TaW2 (10-10) surface [P-3m1], 15.8 Å thick; r²SCAN; D(E) averaged from about 0.2 eV below to about 0.2 eV above E_F 0.665 states/eV per atom